First-principles data

When Sr3ZrO5(110) in P4/mbm, No. 127 is calculated with r2SCAN+rVV10, the surface energy γ is 1.12 J/m².
When LiV4O10(001) in C2/m, No. 12 is calculated with r2SCAN (remark: on (001), next to O and V), the r²SCAN co-adsorption energy of adjacent H2 fragments is 1.14 eV.
When Mn2PtAg in P4/mmm, No. 123 is calculated with r2SCAN, the largest atomic magnetic moment is 4.09 Bohr magnetons, the saturation magnetization is 0.00 T, the modulus of the electron spin polarization P(EF) is 0.00 % and the energy of the lowest non-ferromagnetic order relative to the ferromagnetic state is -173 meV per magnetic atom.
We ran r2SCAN on Hf3AlSi2 in Cmcm and found that its enthalpy of formation is -0.74 eV/atom.
We ran r2SCAN on Lu2BeS4 in Pnma, No. 62 and found that its magnetization M is 0.00 μ_B/atom.
When KW2O6 in Cmmm, No. 65 is calculated with r2SCAN, the magnetization M is 0.00 μ_B/atom.
We ran r2SCAN on NbC(10-10) in P6_3/mmc, No. 194 (remark: on (10−10), O next to Nb, H to C and Nb) and found that its r2SCAN H2O* dissociation barrier is 0.41 eV and its ETS(H2O dissociation, r²SCAN) is -0.38 eV.
We ran r2SCAN on Cu6TaO8 in I422, No. 97 and found that its enthalpy of formation is -1.16 eV/atom.
When Cu2RhSiS4(001) in I-42m, No. 121 is calculated with r2SCAN, the surface energy γ is 0.46 J/m².
When the (100) surface of CdPtO2(OH)2 in C2/c is calculated with r2SCAN+rVV10, the surface energy γ is 0.47 J/m².
When InAlO3 in C2/c, No. 15 is calculated with r2SCAN, the elastic shear modulus is 74 GPa and the Young's modulus is 193 GPa.
When LiCo6Ni4 in P-3m1 is calculated with r2SCAN, the average surface energy of the equilibrium crystal shape is 1.67 J/m², the dominant facet family's share of the equilibrium crystal shape (ECS) area is 46 %, the flatness of the equilibrium crystal habit is 1.84, the elongation of the equilibrium crystal shape is 1, the degree of sphericity of the equilibrium crystal habit is 0.84 and the energy of formation of a 5 nm nanocrystal is 0.178 eV/atom.
When Pt4Zn11Al(111) in I4/mmm, No. 139 (slab: large) is calculated with RPBE (remark: relaxed again to a volume 8% larger than its try's), the DFT (RPBE) adsorption energy for C* is 3.58 eV, the DFT (RPBE) adsorption energy for O* is -0.21 eV and the RPBE adsorption energy difference E_ads(C) − E_ads(O) is 3.80 eV.
When NaCuAl2Te4(100) in I-4, No. 82 is calculated with r2SCAN+rVV10, the surface energy γ is 0.44 J/m².
When ScMoAs22Te12Se24 in Pm, No. 6 is calculated with r2SCAN+rVV10, the V/N is 26.1 A^3/atom.
We ran r2SCAN+rVV10 on Gd4Si3 in I-43d, No. 220 and found that its V/N is 24.6 A^3/atom.
We ran r2SCAN+rVV10 on CsAg2I3 in Pnma, No. 62 and found that its magnetization M is 0.00 μ_B/atom.
We ran r2SCAN on ZrCoBi in F-43m, No. 216 and found that its crystallographic density Dx is 10.09 g/cm3, its formation energy with respect to competing phases is -94 meV atom⁻¹ and its cohesive energy Ec is 4.65 eV/atom.
We ran r2SCAN+rVV10 on KS9 in C2, No. 5 and found that its enthalpy of formation is -0.21 eV/atom.
We ran r2SCAN on BaSr4Zn2TiN6 in P4/nmm, No. 129 and found that its elastic shear modulus is 38 GPa and its Young's modulus is 98 GPa.
When the (11-20) surface of LuCuO2 in P63/mmc is calculated with r2SCAN, the surface energy γ is 1.19 J/m².
When WB3(11-24) in P6_3/mmc, No. 194 is calculated with r2SCAN, the work function is 4.86 eV.
When NaSr4SiS4 in C2 is calculated with HSE06, the computed smallest direct band-gap energy Eg,dir is 1.77 eV and the computed energy gap including spin-orbit interaction is 1.41 eV.
We ran r2SCAN+rVV10 on TlInCl2(201) in P2_13, No. 198 and found that its surface energy γ is 0.25 J/m².